Computed values

Q: What does r2SCAN give for BaLa5Zn4 (P4/mmm)?
A: The ρλ along the worst axis is 55.7 ×10⁻¹⁶ Ω m² and the charge-current spin polarization Pj is -2 %.

Task: estimate the r2SCAN result for MgAg6Zn5 (Cmmm).
Answer: ρλ along the worst axis 10.3 ×10⁻¹⁶ Ω m²

Q: What does r2SCAN give for BaAuZnGe2 (I-4m2)?
A: The ρλ along the worst axis is 20.2 ×10⁻¹⁶ Ω m².

Q: What does r2SCAN give for Y2MgNi2 (P4/mbm)?
A: The ρλ along the worst axis is 16.8 ×10⁻¹⁶ Ω m².